According to HSE, RbCdAs (P4/nmm) has a calculated minimum direct band gap of 0.81 eV.
At the HSE level, BaSrI4 (P212121) shows a calculated minimum direct band gap of 4.84 eV and a calculated SOC-corrected band gap of 4.48 eV.
According to HSE, Li2NbPN4 (Pc) has a calculated minimum direct band gap of 3.72 eV.
According to HSE, ThHf2O6 (C2/c) has a calculated minimum direct band gap of 6.37 eV, a density of 9.22 g/cm^3 and a signed distance to the hull of all other phases (positive above) of 55 meV atom⁻¹.
According to HSE, CsNd2CuSe4 (C2/m) (remark: 4f levels left out) has a calculated minimum direct band gap of 0.65 eV.
According to HSE, Ca4RuO6 (R-3c) has a calculated minimum direct band gap of 1.94 eV and a calculated SOC-corrected band gap of 1.86 eV.
At the HSE level, α-GaO(OH) (Pnma) shows a calculated minimum direct band gap of 5.47 eV and a calculated SOC-corrected band gap of 5.46 eV. In experiments on GaO(OH) (α, Pnma), the optical gap is 5.27 eV (direct allowed transition, sol-gel dip-coated film on quartz, UV-VIS absorption). In experiments on GaO(OH) (α, orthorhombic, Pnma), the optical gap is 5.27 eV (direct allowed, sol-gel film on quartz annealed at 300 C, UV-VIS absorption).
According to HSE, BPH (P-3m1) has a calculated minimum direct band gap of 4.02 eV.
According to HSE, InGa3Sb4 (P-43m) has a calculated minimum direct band gap of 0.52 eV and a calculated SOC-corrected band gap of 0.27 eV. As measured, Ga0.75In0.25Sb (alloy, F-43m) has a band gap of 0.5 eV (polycrystal, 300 K, electrical and optical).
At the HSE level, KNaHgTe (F-43m) shows a calculated minimum direct band gap of 1.86 eV.
According to HSE, PbSnO4 (Pbcn) has a calculated minimum direct band gap of 1.01 eV.
At the HSE level, BaSnTeSe (P4/nmm) shows a calculated minimum direct band gap of 1.06 eV and a calculated SOC-corrected band gap of 0.91 eV.